Calculated properties

RPBE at r2SCAN's lattice gives the Na–N complex (Na_{Zn}–N_{O}) in wurtzite ZnO [P63mc, no. 186] (charge -1, C3v symmetry, local vibrational mode: the 2nd highest of 2, in a phonon gap) (remark: its lab check passed, but had no case like this) a harmonic vibrational frequency of 374 1/cm.